{"formula": "Ni3In2Sb2", "sg": "C2/m, #12", "xc": "PBEsol", "volume [Å³/atom]": 17.7}
{"formula": "InScGaAlO6", "sg": "R3, #146", "xc": "LDA", "bulk modulus [GPa]": 214}